Q: What does DFT-HSE06 give for the Fe_Ga-Li_i associate in hexagonal gallium(III) nitride (charge +1, spin 5/2, about Cs symmetry, nucleus: Ga with 4 N at 1.94 to 1.95 Å, 3.19 Å from the atom with the most spin, mean of 2 alike, the lower in isotropic coupling's size of 2 such) (remark: the isotropic part lacks core polarization)?
A: The isotropic ⁶⁹Ga hyperfine coupling a is 6.04 MHz and the axial ⁶⁹Ga hyperfine coupling b (A∥ = a + 2b) is 1.02 MHz.

Q: What does rev-vdW-DF2 give for the band of the O-H stretch of OH bonded to Ga (one mode per cell) at the reacting site before the step O-GaMe2* + H2O → O-GaMe(OH)* + CH4 (earlier: GaMe3 binds at O-H and loses Me as CH4) on amorphous InGaZnO4 with 6.9 OH/nm² (slab model with a cell area of 1.2 nm²) (remark: such values missed their lab check in r2SCAN+rVV10; one small patch, and a learned potential made the glass)?
A: The harmonic wavenumber is 3677 cm-1.

Task: estimate the r2SCAN+rVV10 result for Al diffusion along the coherent interface of Cu(111) with two sheets of h-BN (coincidence-site match of 1:1 surface cells, θ = 0°, BN strain 0.7%, 0.7%) (remark: the same calculation in r2SCAN missed its lab check; an idealized interface).
Answer: segregation energy from its most stable site in bulk Cu (negative if bound) -0.09 eV

Q: What does optB88-vdW//rev-vdW-DF2 give for SiHCl3 adsorbed on Si-terminated NbSi2(10-12) precovered with 11.7 F per nm² (periodic surface cell of 1.53 square nanometres) (remark: the same calculation in rev-vdW-DF2 missed its lab check on clean surfaces; the surface itself rearranges; the layer rearranges into a lower form than its reference; may include a further rebuilding of the surface)?
A: The adsorption energy (negative if bound) is -0.51 eV.

Task: estimate the DFT-r2SCAN result for an O atom (bonded to 3 In and 1 Ga; 2.51 Å from the defect) at an O vacancy (charge +2; the missing O was bonded to 1 In, 2 Ga and 1 Zn; nearest metals In at 1.9 Å, Ga at 2.2 Å, Zn at 2.2 Å, Ga at 2.3 Å and Zn at 2.9 Å) in amorphous InGaZnO_x (In/Ga/Zn molar ratio 2/1/1) (remark: such values missed their lab check; a learned potential made the glass).
Answer: quadrupole coupling C_Q of ¹⁷O 4.55 MHz and field-gradient asymmetry η 0.36

Q: What does HSE06 (relaxed in HSE06) give for an O vacancy in amorphous In-Sn-Zn oxide (In:Sn:Zn = 4:1:1) (remark: a learned potential made the glass; not checked against measurements)?
A: The standard deviation over sites of the lowest single-hop barrier (charge +2, the vacancy moves) is 0.35 eV.

Q: What does r2SCAN+rVV10 give for the band of the O-H stretch of weakly hydrogen-bonded OH bonded to Si (2 modes per cell) at the reacting site after the step O-H* + HfCl4 → O-HfCl3* + HCl on Si0.5Ge0.5(100), dimers OH-terminated on Si and H-terminated on Ge, alternating sides along the row (slab model with a cell area of 1.2 nm²) (remark: one random arrangement of the alloy; the product may have lower forms)?
A: The mean length of the stretching bonds is 0.963 Å, the Cartesian force constant between the bond's two atoms (along the bond) is 48.7 eV/Å² and the hydrogen-bond length from H to Cl is 2.51 Å.

Task: estimate the r2SCAN with semicore states result for amorphous InGaZnO_x (In/Ga/Zn molar ratio 2/3/1) (undefected) (remark: such values missed their lab check, which had only other elements; a learned potential made the glass).
Answer: mean size of the quadrupole coupling C_Q of ¹¹⁵In (mean over 8 quenched samples) 222 MHz, mean size of the quadrupole coupling C_Q of ¹¹⁵In (lowest of 8 quenched samples) 208 MHz, mean size of the quadrupole coupling C_Q of ¹¹⁵In (highest of 8 quenched samples) 238 MHz and scatter (1σ) of the mean size of the quadrupole coupling C_Q of ¹¹⁵In (over 8 quenched samples) 11 MHz

Task: estimate the DFT-PBEsol result for HfO2 (Pca2₁) doped with Sn at 6.25% of the cation sublattice (biaxially strained (0%) (111) film, single Hf30Sn2O64 SQS, coherent polarization reversal by exchange of the polar and nonpolar spacer layers) (remark: the same calculation in r2SCAN+rVV10 missed its lab check; real films switch at far lower fields).
Answer: intrinsic coercive field from the path's steepest slope (forward) 13.5 MV/cm and intrinsic coercive field from the path's steepest slope (backward) 13.5 MV/cm

Task: estimate the rev-vdW-DF2 result for Rh_Ti in the outermost atomic layer of Ti(0001) (remark: magnetic, but relaxed without spin).
Answer: height of Rh above the clean surface's top atoms -0.30 Å, displacement of Rh from the lattice site 0.65 Å, distance from Rh to the nearest Ti 2.51 Å, Bader charge of Rh -1.76 e and largest displacement of a host atom 0.18 Å

Q: What does HSE06 ΔSCF on r2SCAN+rVV10 geometries give for a surface F atom (bonded to Al, and to Mo of the adsorbate; 0.1 Å below the adsorbate-free surface's top heavy atom) beside intact adsorbed MoO2Cl2 on AlN(0001) with a 3:4 ratio of adsorbed F to top-layer Al (surface concentration Γ = 1.00 nm⁻²) (remark: its lab check passed, but had no case like this; the slab has an unscreened polarization field; the slab's own field lowers the top's lines by roughly 0.55 eV against the substrate's; a bond of the surface opens)?
A: The core-level F 1s binding energy (from the vacuum level of the adsorbate-free surface, calibrated to one measured line) is 691.76 eV.

Q: What does ωB97M-V//r2SCAN+rVV10 give for the ligand transfer F* + Hhfac → hfac* + HF, which hands hfac to a top Zr atom (originally bonded to 6 F) on amorphous-phase ZrF4 (in-plane supercell area: 1.39 nm2) (remark: not checked against measurements; one site of one small amorphous model)?
A: The adsorption energy before reaction (negative if bound) is -1.26 eV, the reaction energy (from the separated reactants to the adsorbed products, before desorption) is -0.73 eV and the reaction energy (from the separated reactants to the separated products, in the surface's lowest form found) is -0.31 eV.

Q: What does TASK on r2SCAN+rVV10 geometries give for a shorted capacitor of polar (Pca21) ZrO2 (111) between Ru(0001) electrodes (10 cation planes thick, hcp Ru strained to fit the film, abrupt single-domain model, polarization counted from cubic fluorite) (remark: the same calculation in r2SCAN+rVV10 missed its lab check; includes any change in the interface's bonding)?
A: The change in the electron barrier on polarization switching (pointing away from the electrode minus toward it) is -0.27 eV.

Task: estimate the DFT-r2SCAN result for the Ge_C-Mg_C associate in diamond (carbon) (charge-state-specific ground-state geometry).
Answer: transition level above valence band (+1/0) 0.16 eV, pressure coefficient of the transition level's height above the valence band (+1/0) -2 meV/GPa and pressure coefficient of the transition level's depth below the conduction band (+1/0) 7 meV/GPa

Task: estimate the ωB97X-D3(BJ) result for gaseous ZrCl3(dmae)⁻ (doublet, anion of: trichloro(2-dimethylaminoethoxo)zirconium).
Answer: highest Hirshfeld spin population on one Cl atom 0.06 and Hirshfeld spin population on the 2-dimethylaminoethoxo ligand 0.07

Q: What does DFT-r2SCAN give for an ordered alloy formed by replacing 1 out of every 16 Ge atoms with Pb in germanium (Ge) (space group Fd-3m, cubic) (Ge15Pb (F-43m), uncharged cell, pure shear stress on (111) along [11-2], other stresses zero)?
A: The strain normal to the plane (at 1.4% shear strain) is 0.0 %, the strain normal to the plane (at 3.5% shear strain) is 0.0 %, the strain normal to the plane (at 7% shear strain) is 0.1 %, the strain normal to the plane (at 10.5% shear strain) is 0.3 %, the strain normal to the plane (at 14% shear strain) is 0.4 % and the strain normal to the plane (at 17.5% shear strain) is 0.4 %.

Task: estimate the r2SCAN+rVV10 result for the reaction As-Se + H2 → As-H + H-Se of one molecule with one As-Se bond in amorphous phase of As2Se3 (after reaction at a typical 2.42 Å bond between the As under attack (3 Se neighbors) and the leaving Se (2 As neighbors, bond angle 91°)) (remark: a learned potential made the glass; the attacked bond doesn't fully break).
Answer: Bader charge of the attacked As 0.66 e, Bader charge of the leaving Se -0.02 e, Bader charge of the molecule's attacking H -0.25 e and Bader charge of the transferred H 0.02 e

Q: What does transition-state theory on r2SCAN+rVV10 give for the reaction Si-CH3 + HBr → Si-Br + CH4 of one molecule with one Si-CH3 bond in p-OSG (SiCOH) with 2 CH3 per 3 Si (cell composition Si27C18O45H54) (single site chosen for a low-energy transition state: bond length 1.84 Å, Si under attack with 3 O and 1 C neighbors, departing C with 3 H and 1 Si neighbors and angles to the bond of 111°, 111° and 112°) (remark: not checked against measurements; the glass is a bond-switching model; no tunnelling or back reaction)?
A: The log10 of the prefactor in s⁻¹ (including the zero-point term, 25 °C) is 11.6, the log10 of the rate constant in s⁻¹ (once the molecule is beside the bond, 400 °C) is -0.5, the log10 of the rate per bond in s⁻¹ (in equilibrium with the gas at 1 bar, 400 °C) is -4.5, the log10 of the prefactor in s⁻¹ (including the zero-point term, 400 °C) is 12.0, the log10 of the rate constant in s⁻¹ (once the molecule is beside the bond, 900 °C) is 4.9 and the log10 of the rate per bond in s⁻¹ (in equilibrium with the gas at 1 bar, 900 °C) is -0.1.

Task: estimate the RPBE//rev-vdW-DF2 result for Si2Cl6 adsorbed on Si-terminated NiSi2(111) precovered with 5.2 CH2CHCH2 per nm² (1.15 nm² cell) (remark: the same calculation in rev-vdW-DF2 missed its lab check on clean surfaces; the surface itself rearranges; the layer has a lower arrangement that the search missed; the search may have missed a lower arrangement of the layer).
Answer: adsorption energy (negative if bound) 0.45 eV and change in adsorption energy from the clean surface (positive if weaker) 0.07 eV

Q: What does harmonic transition-state theory on RPBE//rev-vdW-DF2 give for the reaction Ir(EtCp)(chd)* + O* → Ir(cyclo[CH2CHCHCHCHCH])(EtCp)* + OH* on Ir(111) precovered with 5.0 O per nm² (1.61 nm² cell, chd: 1,3-cyclohexadiene) (remark: an adsorbed state may be short-lived; may be too fast, as any rise to the separated fragments isn't counted)?
A: The log10 of the forward rate constant in s⁻¹ (200 °C, per site at unit coverages) is 3.7, the log10 of the forward rate constant in s⁻¹ (300 °C, per site at unit coverages) is 5.4 and the log10 of the forward rate constant in s⁻¹ (400 °C, per site at unit coverages) is 6.6.

Task: estimate the LAK with a full core hole on r2SCAN geometries result for an O atom (of a hydroxyl; neighbours Ga at 1.87 Å (which has 4 O), In at 2.19 Å (5 O); H at 0.999 Å; 1.0 Å from the defect) at interstitial H (charge +1; as a hydroxyl; nearest metals Ga at 2.4 Å, In at 2.6 Å, Ga at 2.7 Å, Ga at 2.9 Å and Ga at 3.0 Å) in amorphous In-Ga oxide (In:Ga = 1:5) (1 eV broadening, energy scale calibrated to ZnO's measured peak) (remark: such values missed their lab check; a learned potential made the glass).
Answer: onset of the O K-edge absorption (where the cross-section reaches 0.25 Mb) 533.64 eV, centroid of the O K-edge absorption (over 528 to 548 eV) 539.56 eV and peak energy of the O K-edge absorption (the only peak) 539.1 eV

Task: estimate the DFT-PBEsol result for the polar Pca2₁ phase of HfO2 with 12.5 cat.% Tm and compensating vacancies on 3.12% of O sites (σ = 0, one Hf28Tm4O62 SQS supercell, coherent polarization reversal with polar/spacer layer exchange) (remark: not checked against measurements).
Answer: switching barrier 47.3 meV per formula unit, energy of the reversed state relative to the start, with the dopants left in place 38.8 meV per formula unit and spontaneous polarization (half the charge switched along c) 43.1 μC/cm²

Q: What does optB88-vdW on rev-vdW-DF2 geometries give for an ordered monolayer of the phosphonic acid C6H2F5O3P (R-PO(OH)2 → RPO3H* + ½ H2, R = pentafluorophenyl) on adsorbate-free Au(111) surface (remark: not checked against measurements; without the herringbone reconstruction; a small difference, which magnifies errors)?
A: The reaction energy per added molecule (on going from 2.75 to 3.43 per nm², negative if favourable) is -1.8 eV and the reaction energy per added molecule (on going from 3.43 to 3.92 per nm², negative if favourable) is -1.6 eV.

Q: What does RPBE//rev-vdW-DF2 give for Al(CH3)I2* → AlI2* + CH3* on D0₂₃ ZrAl3(110) (Al-terminated) (remark: this method puts whole depositions too far uphill)?
A: The reaction energy (each species adsorbed separately) is -0.13 eV.